Computed values

[DFT-r2SCAN] Li2BeSiO4 (I-4): density = 2.71 g/cm³, energy above competing phases = 18 meV/atom, cohesive energy = 5.67 eV/atom; vs measured: Li2BeSiO4 (liberite, Pc): density = 2.688 g/cm³
[DFT-r2SCAN] indium(I) fluoride (InF) (P4/nmm, tetragonal): density = 5.58 g/cm³, cohesive energy = 3.49 eV/atom, states at Fermi level = 0.018 per eV per atom
[DFT-r2SCAN] EuB2 (P6/mmm): density = 7.48 g/cm³, cohesive energy = 5.05 eV/atom, states at Fermi level = 0.69 per eV per atom
[DFT-r2SCAN] α″-Fe8N: density = 7.58 g/cm³, energy above competing phases = -27 meV/atom, cohesive energy = 4.74 eV/atom, states at Fermi level = 0.36 per eV per atom; vs measured: density = 7.5 g/cm³ (x-ray density)
[r2SCAN+U+rVV10] MoCrBr2Cl4 (Fdd2, orthorhombic): density = 3.69 g/cm³, energy above competing phases = 13 meV/atom
[rev-vdW-DF2] TiGeI6 (R-3, rhombohedral): density = 4.70 g/cm³
[r2SCAN+D4] mercury oxide (HgO) (C2/c, monoclinic): density = 10.67 g/cm³; vs measured: HgO (Pnma): density = 11.14 g/cm³ (293 K, red form)
[r2SCAN+U] CrBe2F7 (Imma, orthorhombic): density = 1.49 g/cm³, energy above competing phases = 40 meV/atom
[DFT-r2SCAN] AlHTe (R-3, rhombohedral): density = 3.51 g/cm³, energy above competing phases = 51 meV/atom, cohesive energy = 3.02 eV/atom
[DFT-PBE] Pd2Ru (P-3m1, trigonal): density = 11.73 g/cm³, energy above competing phases = 36 meV/atom, cohesive energy = 4.69 eV/atom, states at Fermi level = 1.87 per eV per atom
[r2SCAN+rVV10] Ag2PtPd (R-3m, rhombohedral): density = 13.66 g/cm³, cohesive energy = 4.30 eV/atom, states at Fermi level = 0.405 per eV per atom
[r2SCAN+rVV10] ThCa2I6 (P3m1, trigonal): density = 5.13 g/cm³, energy above competing phases = 33 meV/atom, cohesive energy = 3.78 eV/atom
[DFT-r2SCAN] PdK3Cs4P2 (Cmcm, orthorhombic): density = 2.03 g/cm³, energy above competing phases = 58 meV/atom, cohesive energy = 1.89 eV/atom, states at Fermi level = 0.62 per eV per atom
[r2SCAN+rVV10] PdNa6I8 (Fm-3m, cubic): density = 4.14 g/cm³, cohesive energy = 2.71 eV/atom
[DFT-r2SCAN] Na2CrO4 (Cmcm): density = 2.84 g/cm³, energy above competing phases = -134 meV/atom, cohesive energy = 4.49 eV/atom; vs measured: density = 2.72 g/cm³ (orthorhombic, 298 K), cohesive energy = 2950.1 kJ/mol, or 4.368 eV per atom (298 K)
[r2SCAN+U] WFeBa2O6 double perovskite (Fm-3m, cubic): density = 7.45 g/cm³
[r2SCAN+rVV10] titanium(III) chloride (TiCl3) (P-31c, trigonal): density = 2.73 g/cm³, energy above competing phases = -79 meV/atom, cohesive energy = 4.20 eV/atom; vs measured: TiCl3 (phase not stated): density = 2.66 g/cm³ (298 K), cohesive energy = 3.93 eV per atom (heats of formation)
[DFT-r2SCAN] Ru2B9N9 (R3m): density = 5.23 g/cm³, energy above competing phases = 194 meV/atom, cohesive energy = 6.62 eV/atom, states at Fermi level = 0.14 per eV per atom
[DFT-PBE] Cs2MoO4 (Cmcm): density = 3.90 g/cm³, energy above competing phases = 7 meV/atom, cohesive energy = 5.03 eV/atom; vs measured: Cs2MoO4 (orthorhombic, Pnma): density = 4.36 g/cm³ (ceramic, 298 K, theoretical density from X-ray lattice parameters, powder XRD)
[DFT-r2SCAN] NiFeO4H2 (Fdd2, orthorhombic): density = 4.83 g/cm³, cohesive energy = 4.40 eV/atom, states at Fermi level = 0.048 per eV per atom
[r2SCAN+rVV10] CuICl (P2_1/c, monoclinic): density = 4.63 g/cm³, energy above competing phases = 26 meV/atom, cohesive energy = 2.76 eV/atom
[r2SCAN+U] Mn4BaO5 (Immm, orthorhombic): density = 5.65 g/cm³, energy above competing phases = 41 meV/atom
[rev-vdW-DF2] LiSbS2 (C2/c, monoclinic): density = 3.85 g/cm³, energy above competing phases = -10 meV/atom
[r2SCAN+rVV10] Cs4RaU3O12 (Fmm2): density = 6.70 g/cm³, energy above competing phases = 63 meV/atom, cohesive energy = 5.84 eV/atom
[DFT-PBE] Co3VTa2 (R-3m, rhombohedral): density = 12.35 g/cm³, energy above competing phases = -40 meV/atom, cohesive energy = 6.40 eV/atom, states at Fermi level = 1.09 per eV per atom
[DFT-r2SCAN] Sr3Li4Si2N6 (C2/m, monoclinic): density = 3.91 g/cm³, energy above competing phases = -17 meV/atom, cohesive energy = 4.39 eV/atom
[r2SCAN+rVV10] NiSeS (P2_13, cubic): density = 5.67 g/cm³, cohesive energy = 3.95 eV/atom
[r2SCAN+rVV10] PdCsF5 (Immm, orthorhombic), no spin: density = 4.36 g/cm³, cohesive energy = 3.41 eV/atom
[DFT-r2SCAN] BiPO4 (P21/m): density = 6.19 g/cm³, energy above competing phases = -90 meV/atom, cohesive energy = 4.93 eV/atom; vs measured: density = 6.323 g/cm³
[DFT-r2SCAN] WTa2UC4 (P6_3/mmc, hexagonal): density = 14.82 g/cm³, energy above competing phases = 100 meV/atom, cohesive energy = 7.91 eV/atom, states at Fermi level = 0.38 per eV per atom
[DFT-r2SCAN] GaNiGe (F-43m, cubic): density = 7.51 g/cm³, energy above competing phases = 30 meV/atom, cohesive energy = 4.06 eV/atom, states at Fermi level = 0.33 per eV per atom
[DFT-PBE] CeGa2 (P6/mmm): density = 6.89 g/cm³, energy above competing phases = -27 meV/atom, cohesive energy = 3.80 eV/atom, states at Fermi level = 1.86 per eV per atom